- hexagonal Hf₅ZrN₆ (P-6m2), hafnium-site tungsten (site 3 of 3), 20% W-doped: LDA (VWN) DOS within ~0.4 eV of EF 0.353 states/eV per atom
- In2AlAs2Sb (Imm2), (010) surface, 8.6 Å film: DFT-LDA calculated band-gap energy 0.64 eV
- SnSi2Ge3 (Cm), neutral Sn-on-Ge antisite (next to 2 Si and 2 Sn), 30-atom cell: HSE06@PBE calculated largest eigenvalue gap in the neighborhood of the Fermi level 0.706 eV, calculated electronic gap between occupied and empty levels 0.706 eV
- monoclinic ZrGeSi₄N₈ (Pm): GFN1-xTB (tight binding) calculated band-gap energy 1.77 eV